Computed values

We ran r2SCAN on BaPdCu2Ga4 (R-3m) and found that its mean atoms-in-molecules (AIM) charge on Ba is 1.20 e, its mean atoms-in-molecules (AIM) charge on Pd is -0.64 e, its mean atoms-in-molecules (AIM) charge on Cu is -0.26 e and its mean atoms-in-molecules (AIM) charge on Ga is -0.01 e.